Calculated properties

Within r2SCAN with a full core hole, an O atom (neighbours Zn at 1.89 Å (which has 3 O), In at 2.11 Å (5 O), In at 2.17 Å (5 O); 2.7 Å from the defect) at an O vacancy (charge 0; the missing O was bonded to 2 Ga and 1 Zn; nearest metals Ga at 1.4 Å, Ga at 1.6 Å, Zn at 2.2 Å, Ga at 3.3 Å and In at 3.3 Å) in a-InGaZnO4 at a low density of 5.24 g/cm³ (broadening of 1 eV, energy axis shifted so the ZnO peak matches experiment) (remark: such values missed their lab check; a learned potential made the glass) is found to have an O K-edge XANES onset energy at σ = 0.25 Mb of 531.45 eV, a normalized first moment of the O K-edge XAS spectrum over 528–548 eV of 538.19 eV, an energy of the 1st of 2 peaks in the oxygen K-edge X-ray absorption spectrum of 533.0 eV and an O K-edge XAS peak position (peak 2 of 2) of 536.7 eV.